Simulation summary

monoclinic HfO2(-111), initially bare, with 0.8 HBr per nm² added, recoil ejection of HfBr from the surface, single trajectory, E_recoil = 22.89 eV, HfBr with its bridging ligands kicked collectively along the outward normal, 6 Hf–O + 2 Br–Hf bonds to the surface, Hf depth 2.03 Å below the top atom, cell area 1.31 nm², 0 K, leaving fragment = kicked atoms + ligands still attached − any lost | r2SCAN molecular dynamics | restoring force acting on the outgoing fragment, t = 13.3 fs 6.27 eV/Å | restoring force acting on the outgoing fragment, t = 26.8 fs 6.30 eV/Å | restoring force acting on the outgoing fragment, t = 40.3 fs 5.61 eV/Å | restoring force acting on the outgoing fragment, t = 56.8 fs 4.90 eV/Å | restoring force acting on the outgoing fragment, t = 74.8 fs 6.22 eV/Å | restoring force acting on the outgoing fragment, t = 94.3 fs 0.64 eV/Å